Calculated properties

Within DFT (r2SCAN), an O atom (bonded to 1 In and 2 Ga; 2.54 Å from the defect) at an O vacancy (charge +2; the missing O was bonded to 2 Ga and 1 Zn; nearest metals Zn at 2.8 Å, Ga at 3.0 Å, Ga at 3.1 Å, Ga at 3.1 Å and Zn at 3.1 Å) in low-density amorphous structure of InGaZnO4 at 5.24 grams per cubic centimetre (remark: not checked against measurements; a learned potential made the glass; includes a lasting rearrangement of the glass; without the cell's charged background, about 0.2 eV higher per unit of positive charge; with the core hole its sign may differ) is found to have an initial-state O 1s core-level binding energy shift relative to the O average in the defect-free film of 0.44 eV and an initial-state O 1s core-level binding energy shift relative to the same atom in the defect-free structure of 0.11 eV.